Calculated properties

Calculations on Al3CuSn2Y3 (P-62m) with DFT-r2SCAN yield a unscreened plasma energy of free electrons of 3.63 eV, a least unscreened plasma energy over polarisations of 3.26 eV, a lowest plasmon of 14.13 eV, a sunlight absorbed by an opaque piece of 45 %, a daylight through a 10 nm film of 19 % and a width of hyperbolic range of 0.00 eV.